Computed values

hybrid DFT (HSE06) gives Ga substituting for B (site 2 of 3) in AlB5N6 (C2) (1 in 20) (remark: doubtful: the cell isn't fully relaxed) a ΔE_sub of 2.68 eV.
SOGGA gives Ge substituting for C in Ti2AlC MAX phase (P63/mmc) (1 in 8) (remark: doubtful: it includes the strain energy of another functional's geometry) a ΔE_sub of 3.89 eV.